Simulation summary

Within DD-r2SCAN, a bismuth dopant on a silicon site (BiSi) in N2 O1 Si2 [Cmc2$_{1}$, #36] (most stable geometry for each charge state) (remark: a doubtful state; not checked against measurements) is found to have a (0/-) acceptor level above the valence band of 3.41 eV, a linear pressure coefficient of ε(0/-1) − E$_{VBM}$ of 30 meV/GPa and a rate of change with pressure of E$_{C}$ − E$_{T}$ for the (0/-1) level of 33 meV/GPa. Within DD-r2SCAN, an oxygen–hydrogen defect pair ($\mathrm{O_{i}}$–$\mathrm{H_{i}}$) in monoclinic HfO$_{2}$ (M$_{tot}$ = 1 μ_B at q = -2, M$_{tot}$ = 0 μ_B at q = -3, metastable state at q = -3) (remark: one charge is never the lowest (negative U); the pair isn't bound at some charges) is found to have a (2-/3-) triple acceptor level above the valence band of 4.04 eV and a (2-/3-) triple acceptor level below the conduction band of 2.54 eV. Within DD-RSH-CAM, a strontium dopant on a niobium site (SrNb) in ferroelectric LiNbO$_{3}$ [R3c, #161] is found to have a (3+/+) transition level above the valence band of 2.31 eV, a (3+/+) transition level below the conduction band of 3.89 eV, a (+/-) transition level above the valence band of 2.57 eV, a (+/-) transition level below the conduction band of 3.62 eV, a (-/3-) transition level above the valence band of 2.84 eV and a (-/3-) transition level below the conduction band of 3.36 eV. Within r2SCAN meta-GGA, a nitrogen–copper defect pair (NAs–CuGa) in zinc-blende GaAs [F-43m, #216] (most stable geometry for each charge state) (remark: the spin is unsure) is found to have a (0/-) acceptor level above the valence band of 0.09 eV, a linear pressure coefficient of ε(0/-1) − E$_{VBM}$ of -1 meV/GPa and a rate of change with pressure of E$_{C}$ − E$_{T}$ for the (0/-1) level of 111 meV/GPa. Within HISS, boron in an interstitial position ($\mathrm{B_{i}}$) in α-quartz SiO$_{2}$ [P3$_{2}$21, #154] (M$_{tot}$ = 1 μ_B at q = 0, M$_{tot}$ = 0 μ_B at q = -1, metastable state at q = -1) (remark: one charge is never the lowest (negative U); this method missed its lab check) is found to have a (0/-) acceptor level above the valence band of 6.84 eV and a (0/-) acceptor level below the conduction band of 2.13 eV. Within HSE06 + a hydrogenic model with r2SCAN's band mass, an yttrium dopant on a cadmium site (YCd) in sphalerite-type CdTe (remark: spin-orbit coupling matters here, and is left out; this method missed its lab check) is found to have a (+/0) donor level above the valence band of 1.56 eV and a (+/0) donor level below the conduction band of 0.01 eV. Titanium at a substitutional site (TiGe) in diamond-cubic Ge [Fd-3m, #227] was studied in r2SCAN with HSE06 band edges (remark: an unsure finite-size correction; spin-orbit coupling matters here, and is left out; less sure for a partly filled d or f shell; this method missed its lab check), where its (0/-) acceptor level above the valence band equals 0.55 eV and its (0/-) acceptor level below the conduction band equals 0.21 eV. Experiment gives Ge (Fd-3m) a defect level above the valence band of 0.028 eV (for Ti, single acceptor 0/-, substitutional, corrected for Poole-Frenkel effect, DLTS). P on O's site in wurtzite ZnO [P63mc] (net spin 1 μB at charge +4 and 0 μB at charge +3) was studied in HISS (remark: it has rearranged away from the named sites; one charge is never the lowest (negative U); the same atoms are lower as another defect; an unsure charge correction; this method missed its lab check), where its (4+/3+) transition level above the valence band equals 1.34 eV and its (4+/3+) transition level below the conduction band equals 2.12 eV. Within r2SCAN meta-GGA, a vacancy–titanium defect pair (VIn–TiIn) in bixbyite In$_{2}$O$_{3}$ [Ia-3, #206] (first In site 6-coordinate by O, mean 2.18 Å, second In site 6-coordinate by O, mean 2.19 Å, spin-only moments 2 μB (charge +2) and 1 μB (charge +1)) (remark: the same atoms are lower as another defect; one charge would lose its carrier to a band; this method missed its lab check) is found to have a (2+/+) double donor level above the valence band of -0.03 eV and a (2+/+) double donor level below the conduction band of 1.70 eV. Within PBEsol on r2SCAN geometries, an extra Co atom in amorphous GeS2 (mean over cells' lowest sites) (remark: not checked against measurements; a learned potential made the glass; the guest binds to a flaw of the glass in some cells; this method may prefer other sites; charge or spin leaves the guest in some cells; inside a band) is found to have a (+/0) donor level above the valence band of -0.03 eV. Within DD-RSH-CAM, tantalum in an interstitial position ($\mathrm{Ta_{i}}$) in C1 N4 Si2 [Aea2, #41] (remark: a lower state may be missing; spin-orbit coupling matters here, and is left out; less sure for a partly filled d or f shell; a charge may not be stable; this method missed its lab check) is found to have a (3+/2+) triple donor level above the valence band of 1.34 eV, a (3+/2+) triple donor level below the conduction band of 6.11 eV, a (+/0) donor level above the valence band of 3.57 eV, a (+/0) donor level below the conduction band of 3.88 eV, a (0/-) acceptor level above the valence band of 3.78 eV and a (0/-) acceptor level below the conduction band of 3.68 eV. Within r2SCAN with HSE06 band edges, a potassium dopant on an indium site (KIn) in ordered In$_{0.25}$Al$_{0.75}$P [P-43m, #215] (ordered phase of the alloy) (remark: a charge may not be stable; the host's gap may be too narrow) is found to have a (3+/+) transition level above the valence band of 0.09 eV and a (3+/+) transition level below the conduction band of 2.31 eV. A rhenium dopant on a silicon site (ReSi) in β-Si$_{3}$N$_{4}$ [P6$_{3}$/m, #176] was studied in DD-RSH-CAM (remark: spin-orbit coupling matters here, and is left out; less sure for a partly filled d or f shell), where its (-/3-) transition level above the valence band equals 5.19 eV, its (-/3-) transition level below the conduction band equals 1.68 eV, its (3-/4-) transition level above the valence band equals 5.88 eV and its (3-/4-) transition level below the conduction band equals 0.99 eV. Ti on Mg's site in MgZn3Se4 [P-43m] (an ordered alloy) was studied in r2SCAN with HSE06 band edges (remark: less sure for a partly filled d or f shell; the host's gap may be too narrow; this method missed its lab check), where its (2+/+) double donor level above the valence band equals 0.87 eV, its (2+/+) double donor level below the conduction band equals 1.77 eV, its (+/0) donor level above the valence band equals 1.68 eV and its (+/0) donor level below the conduction band equals 0.96 eV. an adatom of Au on free-standing monolayer WSe2 (2H) under 2% biaxial compression was studied in r2SCAN+rVV10 with spin–orbit coupling (remark: such values missed their lab check), where its (+/0) donor level above the valence band equals -0.27 eV, its (+/0) donor level below the conduction band equals 1.69 eV, its vacuum-referenced (+1/0) charge transition level equals -5.30 eV, its (0/-) acceptor level above the valence band equals 1.09 eV, its (0/-) acceptor level below the conduction band equals 0.33 eV and its vacuum-referenced (0/-1) charge transition level equals -3.93 eV. Within DD-RSH-CAM, O on As's site in Ga7AlAs8 [F-43m] (an ordered alloy, on the 16e site with 1 Al + 3 Ga neighbours at a mean 2.45 Å) (remark: spin-orbit coupling matters here, and is left out; this method missed its lab check) is found to have a (+/-) transition level above the valence band of 0.94 eV and a (+/-) transition level below the conduction band of 0.76 eV.